DFT results

| Crystal | Space group | Case | Theory | Remark | Result |
|---|---|---|---|---|---|
| a-InGaZnO$_{4}$ model prepared by cooling at 3 K/ps | - | In atom (with a share of the trapped electrons; neighbours O at 2.13, 2.15, 2.19 and 2.33 Å; nearest metal Ga at 2.73 Å; 4.96 Å from the defect) at an O vacancy holding one H (charge -1; as H on metal; the missing O was bonded to 3 Ga; nearest metals Ga at 1.9 Å, Ga at 2.4 Å, Ga at 2.5 Å, Ga at 2.7 Å and Zn at 3.4 Å) | r2SCAN ΔSCF | not checked against measurements; a learned potential made the glass; it may ionize in a larger cell; metals trap two of the electrons, and in HSE06 such forms are almost never as stable as charge +1; without the cell's charged background, about 0.2 eV higher per unit of positive charge | XPS chemical shift ΔE$_{b}$ of the In 3d level relative to its mean in the defect-free film -0.31 eV |
| monoclinic HfO$_{2}$ | P2$_{1}$/c, No. 14 | $\mathrm{N_{i}}$ center, net spin 0 μB at charge +3 and 1 μB at charge +2 | DD-r2SCAN | such values missed their lab check | photon energy of vertical emission on electron capture at charge +3, if radiative 3.92 eV |
| aqueous cleavage of the Si-O bond of Si(OH)3-OAs(OH)2 (a cluster model of arsenic-doped oxide) by water | - | 3 further explicit waters, in pure water, an alternative to the lowest path found, associative path | r2SCAN-D4/SMD//B3LYP-D4 | this method missed its lab check | largest free energy barrier at 25 °C measured from the reactants or any preceding minimum 71.7 kJ mol⁻¹ |
| BaPd$_{5}$ | P6/mmm, No. 191 | r2SCAN structure | r²SCAN | - | ρ₀λ product along a (constant mean free path approximation) 14.3 ×10⁻¹⁶ Ω m²; ρλ along the c axis at constant λ 8.03 ×10⁻¹⁶ Ω m²; ρλ product (constant mean free path, from the direction-averaged conductivity) 11.3 ×10⁻¹⁶ Ω m² |